## Al1 Au1 Mg1 (I4mm, #107), spin-restricted
r²SCAN results
computed band gap: 0.00 eV

## As1 Na1 Te2 (I41md, #109)
r²SCAN results
net magnetization: 0.00 μB per atom

## Ag1 Sn1 Te3 Y1 (Imm2, #44)
HSEsol results
computed smallest direct gap: 1.34 eV
computed SOC-corrected band gap: 0.82 eV
theoretical density: 6.60 g cm⁻³
E_hull (compound itself excluded from the hull): 65 meV atom⁻¹

## Cu1 S7 Sn1 Y3 (P63, #173)
HSE06 results
computed band gap: 2.55 eV

## TiCo4Be3 (P4/mmm)
PBEsol results
theoretical density: 6.80 g cm⁻³
E_hull (compound itself excluded from the hull): 3 meV atom⁻¹
DOS at E_F: 0.55 per eV per atom

## ordered Ge0.75Si0.25O2 (Cmmm, #65), temperature: 300
HSE06 results
HSE06 lattice thermal conductivity κ_lat in the c direction at 300 K from the phonon Boltzmann equation: 48.08 W m⁻¹ K⁻¹

## Ag1 Al1 Be3 O5 (R3m, #160)
r²SCAN results
computed band gap: 2.65 eV

## MgTaV2O6 (P1), gap: HSE06, wavelength: 633, thickness: 200
an independent-particle absorption spectrum (r²SCAN+U, shifted to HSE06's gap) results
computed blueshift of the optical absorption onset from the electronic band gap: 0.02 eV
birefringence at 633 nm: 1.675